DFT results

- Ba3Pu2MoO9 (Pc): r²SCAN+U cell volume per atom 15.9 Å³ per atom